DFT results

[r²SCAN shifted to the HSE06 gap] SrMgPaN3 (space group P21/m): onset of direct absorption at 1 per μm = 3.29 eV, calculated onset above band gap = 0.21 eV, onset of direct absorption at 10 per μm = 3.68 eV, direct absorption at 589 nm = 0.00 per μm, efficiency of an ideal solar cell 0.5 μm thick by direct absorption = 2.3 %
[r²SCAN+rVV10] Cd5Ga2Se8 (space group I-4m2, No. 119): electron density of states mass = 0.13 m_e, effective density of conduction states at 300 K = 1.2e+18 per cm³, distance to the next conduction band = 0.50 eV, hole mass = 0.92 m_e, hole density of states mass = 2.2 m_e, effective density of valence states at 300 K = 7.9e+19 per cm³
[r²SCAN+rVV10] CaLa2YSb4 (space group P2/m, No. 10) (remark: metallic, and in good metals electrons carry most of the heat): bulk over shear modulus = 2.33, longitudinal sound speed = 3.86 km/s, transverse sound speed = 2.02 km/s, mean sound speed = 2.26 km/s, Debye temperature = 210 K, minimum lattice thermal conductivity = 0.43 W/(m K)
[DFT-r2SCAN] ZrMoCr4 (space group F-43m, No. 216): nearest neighbours (Cr–Cr) = 2.46 Å, nearest neighbours (Mo–Cr) = 2.89 Å, nearest neighbours (Zr–Cr) = 2.89 Å
[DFT-r2SCAN] Y3Pd2 (space group P4/mbm, No. 127): interband ε2 (3 eV) = 7.7, interband ε2 (5 eV) = 6.3
[r²SCAN+rVV10] Ag2PtF6 (space group R-3): elastic constant (C15) = 8.7 GPa
[DFT-r2SCAN] Na6CoS4 (space group P63mc): mean spins with what they induce (Co) = 3 μB
[DFT-r2SCAN] 2H-Au: colour CIELAB (L*) = 79, colour CIELAB (a*) = 12, colour CIELAB (b*) = 5, colour CIELAB (C*) = 13
[DFT-r2SCAN] Sc3Ag3Ge2Si (space group P-62m, No. 189): resistivity times mean free path along worst axis = 162 ×10⁻¹⁶ Ω m²
[DFT-HSE06] FeBeSi (space group I4mm): calculated band gap = 1.53 eV
[DFT-r2SCAN] La3Au2Ga4 (space group C2/m): electrons per atom (filled shells, La 5d) = 2.1, band centre from the Fermi level (filled shells, La 5d) = -2.64 eV, electrons per atom (filled shells, La 4f) = 0.2, band centre from the Fermi level (filled shells, La 4f) = -1.88 eV, electrons per atom (filled shells, Au 5d) = 9.5, band centre from the Fermi level (filled shells, Au 5d) = -5.13 eV
[DFT-r2SCAN] CuZn3 (space group Cmcm): mean Bader charge (Cu) = -0.17 e, mean Bader charge (Zn) = 0.06 e
[DFT-r2SCAN] HfFePtAl (space group F-43m, No. 216): states at the Fermi level per eV per atom of its element (Hf 5d) = 0.29, states at the Fermi level per eV per atom of its element (Fe 3d) = 0.62, states at the Fermi level per eV per atom of its element (Pt 5d) = 0.15, states at the Fermi level per eV per atom of its element (Al 3p) = 0.15
[DFT-r2SCAN] MnCo2GaC (space group P4/mmm, No. 123): absorption of a small sphere in water (400 to 700 nm) = 13 μm²/μm³, absorption of a small sphere in water (700 to 1350 nm) = 5.0 μm²/μm³
[r²SCAN+rVV10] RbSrInTe3 (space group Cmcm, No. 63): volume = 39.0 Å³/atom
[r²SCAN shifted to the HSE06 gap] Rb3ScCr2S6 (space group C2/m, No. 12): refractive index at long wavelengths = 2.38, electronic permittivity = 5.66, refractive index at 589 nm = 2.56, birefringence at long wavelengths = 0.187, birefringence at 589 nm = 0.276, Abbe number = 8.0
[r²SCAN + SOC] high-temperature clinoenstatite (MgSiO3) (space group C2/c): valence spin splitting = 0.00 meV, valence spin splitting coefficient α = 0.00 eV Å, conduction spin splitting = 0.00 meV, conduction spin splitting coefficient α = 0.00 eV Å
[DFT-r2SCAN] CaMgPd2 (space group P4/mmm, No. 123): absorption of a small sphere in water (400 to 700 nm) = 36 μm²/μm³, absorption of a small sphere in water (700 to 1350 nm) = 4.6 μm²/μm³
[r²SCAN+rVV10] BiTh4Te3 (space group P4/mmm, No. 123): formation energy = -1.14 eV/atom
[DFT-r2SCAN] Sr3Pd4Si2 (space group C2/m, No. 12): reflectance (450 nm) = 45 %, reflectance (550 nm) = 52 %, reflectance (633 nm) = 61 %, reflectance (650 nm) = 63 %
[r²SCAN+rVV10 shifted to the HSE06 gap] C7H5Cl2NO2 (space group P2_12_12_1, No. 19): refractive index at long wavelengths = 1.80, electronic permittivity = 3.22, refractive index at 589 nm = 1.84, birefringence at long wavelengths = 0.042, birefringence at 589 nm = 0.052, Abbe number = 22
[DFT-r2SCAN] ErCo12B6 (space group R-3m): net moment without 4f moments = 9.57 μB per formula unit, magnetisation without 4f moments = 0.60 T, spin polarisation at Fermi level percent without 4f moments = -31
[DFT-r2SCAN] MgRh2Se4 (space group Fd-3m, No. 227): energy above hull = 32 meV/atom, cohesive energy = 4.00 eV/atom, density = 6.06 g/cm³
[r²SCAN+U shifted to the HSE06 gap] hedenbergite (CaFeSi2O6): onset of direct absorption at 1 per μm = 3.68 eV, calculated onset above band gap = 0.06 eV, onset of direct absorption at 10 per μm = 6.51 eV, direct absorption at 589 nm = 0.00 per μm, efficiency of an ideal solar cell 0.5 μm thick by direct absorption = 0.4 %